1. Cr2Ni3AuPd2 (Fmmm): DFT-PBEsol energy of mixing from CrAu2Pd and CrNi2Pd in the P4/mmm structure 57.63 meV/atom, Poisson's ratio (Hill average) 0.292, longitudinal speed of sound in a polycrystal 5.382 km/s, transverse speed of sound in a polycrystal 2.915 km/s, elastic Debye temperature 413.0 K